{"formula": "CH2CH* + O* → C2H2* + OH* on Mo(321)", "xc": "r2SCAN+rVV10//rev-vdW-DF2", "remark": "the same calculation in rev-vdW-DF2 missed its lab check", "activation barrier from reactants adsorbed at infinite separation [eV]": 1.39}
{"formula": "CH3CHC(C)O* + O* → CH2CHC(C)O* + OH* on Ru(10-15)", "xc": "rev-vdW-DF2", "remark": "this method missed its lab check", "activation barrier from reactants adsorbed at infinite separation [eV]": 1.64}